[HSE06 on r²SCAN geometries] rutile GeO2 (P42/mnm) with W at 6.25% of the Ge positions and a dopant density of 2.2 × 10²¹ /cm³, supercell with periodic neutral dopants, lattice constants from r2SCAN for the undoped host, mmm site, no spin-orbit (remark: not checked against measurements; another form is close in energy, and other methods may prefer it): calculated mean energy of the second-lowest majority-spin W d level in the gap (above the valence band edge) = 3.05 eV, calculated bottom of the second-lowest majority-spin W d level in the gap (above the valence band edge) = 3.02 eV, calculated top of the second-lowest majority-spin W d level in the gap (above the valence band edge) = 3.09 eV, filling of the second-lowest majority-spin W d level in the gap = 100 %, share on W of the second-lowest majority-spin W d level in the gap = 70 %